Cs2ThPbS4 (P2/m)
functional: r²SCAN
density: 5.351 g/cm³
mean distance to the nearest neighbour: 3.005 Å
lattice constant a: 7.481 Å
lattice constant b: 4.297 Å
lattice constant c: 8.409 Å
β of the conventional cell: 106.9 °

Zn2HfSi (P4/mmm)
functional: r²SCAN
density: 9.103 g/cm³
mean distance to the nearest neighbour: 2.743 Å
lattice constant a: 3.879 Å
lattice constant c: 4.089 Å
mean distance from the Hf site to its 12 nearest neighbours: 2.793 Å

Be2HgSSe2 (Cmc21)
functional: HSE06
density: 5.852 g/cm³
mean distance to the nearest neighbour: 2.220 Å
lattice constant a: 11.25 Å
lattice constant b: 6.600 Å
lattice constant c: 6.248 Å
mean distance from the Hg site to its 4 nearest neighbours: 2.601 Å

BaGe2 (P-3m1)
functional: r²SCAN
density: 5.602 g/cm³
mean distance to the nearest neighbour: 2.849 Å
lattice constant a: 4.243 Å
lattice constant c: 5.372 Å
mean distance from the Ge site to its 3 nearest neighbours: 2.621 Å
measured: BaGe2 (orthorhombic BaSi2 type, Pnma): density = 5.14 g/cm³

Sn3S5Te (P31m)
functional: rVV10
density: 4.672 g/cm³
mean distance to the nearest neighbour: 2.644 Å
lattice constant a: 6.626 Å
lattice constant c: 6.020 Å
mean distance from the Sn site to its 6 nearest neighbours: 2.695 Å

GaGe5 (P-6m2)
functional: r²SCAN
density: 6.446 g/cm³
mean distance to the nearest neighbour: 2.951 Å
lattice constant a: 2.951 Å
lattice constant c: 14.79 Å
mean distance from the Ge site to its 12 nearest neighbours: 2.975 Å

Al4In4NAs7 (R3m)
functional: r²SCAN
density: 4.814 g/cm³
mean distance to the nearest neighbour: 2.409 Å
lattice constant a: 4.072 Å
lattice constant c: 79.69 Å
mean distance from the N site to its 4 nearest neighbours: 2.275 Å

ordered Ga0.25Al0.75As (I-42m)
functional: PBEsol
density: 4.085 g/cm³
mean distance to the nearest neighbour: 2.458 Å
lattice constant a: 5.678 Å
lattice constant c: 11.36 Å
mean distance from the As site to its 4 nearest neighbours: 2.459 Å

ZnHgMg4O6 (C2/m)
functional: HSE06
density: 6.202 g/cm³
mean distance to the nearest neighbour: 2.111 Å
lattice constant a: 16.03 Å
lattice constant b: 3.048 Å
lattice constant c: 5.324 Å
β of the conventional cell: 109.1 °

ordered Sc2Si1.5Ge0.5O7 (Pm)
functional: r²SCAN
density: 3.708 g/cm³
mean distance to the nearest neighbour: 1.713 Å
lattice constant a: 4.954 Å
lattice constant b: 7.604 Å
lattice constant c: 7.089 Å
β of the conventional cell: 109.9 °

Cs3AuF6 (P-1), at 4 GPa
functional: PBEsol
density: 5.950 g/cm³
mean distance to the nearest neighbour: 2.371 Å
mean distance from the Au site to its 6 nearest neighbours: 2.181 Å

ordered K0.5Li0.5TaO3 (Fm-3m)
functional: r²SCAN
density: 6.732 g/cm³
mean distance to the nearest neighbour: 2.145 Å
lattice constant a: 7.922 Å
mean distance from K to its 12 nearest neighbours: 2.801 Å
mean distance from Li to its 12 nearest neighbours: 2.801 Å